Formula; Functional; Remark; Transition-state energy relative to the adsorbed reactant [eV]
the reaction CHNH* → CH* + NH* on Al/Ir-terminated IrAl(110); r2SCAN+rVV10//rev-vdW-DF2; the same calculation in rev-vdW-DF2 missed its lab check; 1.36